Simulation summary

| Compound | System | Method | Remark | Anisotropic hyperfine constant b of ⁵³Cr (A∥ = a + 2b) [MHz] |
|---|---|---|---|---|
| beta-silicon nitride | Cr_Si, charge 0, spin 1, about Cs symmetry, nucleus: Cr with 4 N at 1.79 to 1.84 Å, part of the defect and with the most spin | r2SCAN on HSE06 geometries | transition-metal guests' couplings missed their lab check; the orbital term is left out, and may be large; in a test radical the isotropic part was over 25% off the all-electron value | 4.66 |